| crystal | case | method | B–O distance (bond formed in the reaction) [Å] | boron-oxygen bond order from Mayer analysis for the bond that the reaction forms |
|---|---|---|---|---|
| transition state of the gas-phase ligand exchange Cu(hfac)(cod) + BH3 → CuH(cod) + BH2OC(CF3)(CHC(CF3)(O)) | singlet path, step 2 of 2; cod: 1,5-cyclooctadiene, hfac: hexafluoroacetylacetonate | ωB97X-D3(BJ) | 1.38 | 1.16 |